Computed values

Task: estimate the r²SCAN+rVV10 result for CaCeI6 (C2/c).
Answer: V/N 43.4 Å^3/atom

Q: What does r²SCAN give for LaNiAg (Cmcm)?
A: The V/N is 21.2 Å^3/atom.

Task: estimate the r²SCAN result for Sr2LaZn9 (R-3m).
Answer: V/N 19.9 Å^3/atom

Q: What does r²SCAN give for BaTa₈O₁₄ (Pbam, orthorhombic)?
A: The V/N is 12.4 Å^3/atom.

Q: What does r²SCAN give for Sc2Rh6P (Fm-3m)?
A: The V/N is 15.2 Å^3/atom.

Q: What does r²SCAN+U give for Sr₂BiCrO₆ (C2/m, monoclinic)?
A: The V/N is 13.0 Å^3/atom.

Q: What does r²SCAN+U give for Cu₂MgMn₄(PO₄)₆ (C2, monoclinic)?
A: The V/N is 12.3 Å^3/atom.

Q: What does r²SCAN give for Fr₃NaCd₂F₉ (P3̄m1, trigonal)?
A: The V/N is 18.4 Å^3/atom.

Q: What does r²SCAN give for TaNb₃W₄ (Pmmm, orthorhombic)?
A: The V/N is 16.8 Å^3/atom.

Q: What does r²SCAN+U give for Tl₂CeInCl₆ (P2₁/c, monoclinic)?
A: The V/N is 33.1 Å^3/atom.

Q: What does r²SCAN give for CsTl₂YF₆ (R3̄, rhombohedral)?
A: The V/N is 22.3 Å^3/atom.

Q: What does r²SCAN+U give for Fr₂NpBr₆ (Fm3̄m, cubic)?
A: The V/N is 40.1 Å^3/atom.

Q: What does r²SCAN give for Mn4AuGeC2 (P-6m2)?
A: The V/N is 11.7 Å^3/atom.

Q: What does r²SCAN+rVV10 give for TlScGeI₆ (P312, trigonal)?
A: The V/N is 40.2 Å^3/atom.

Q: What does r²SCAN give for Pd₅TlAs (P4/mmm, tetragonal)?
A: The V/N is 16.5 Å^3/atom.

Task: estimate the r²SCAN result for Y₄ZnS₃ (I4/mmm, tetragonal).
Answer: V/N 22.1 Å^3/atom